## Al3 Cu1 Hf3 Rh2 [#189]
r2SCAN results
magnitude of CQ(Al): 5.77 MHz
Al NQR frequency ν_NQR (highest line): 1.54 MHz